Computed values

Rb2Be(SO4)2·2H2O (space group P21/c)
functional: r²SCAN
bulk modulus K: 28 GPa

LaRu2PN (space group Cmcm)
functional: r²SCAN
bulk modulus K: 200 GPa